compound & space group & case & method & energy of cleavage [J/m²] \\
\hline
3R-MoSe2 & R3m & 2D sheet, 2 monolayers & PBE+D3(BJ) & 0.58 \\
H2P2ZrO6 & P-3m1 & 2D sheet, 1 layer thick & PBE+D3(BJ) & 0.28 \\
ScVAs2Br2 & Pm & 2D sheet, 1 layer thick & PBE+D3(BJ) & 0.41 \\
ordered WSe0.5Te1.5 & Pm & 2D sheet, 2 monolayers & optB88-vdW & 0.35 \\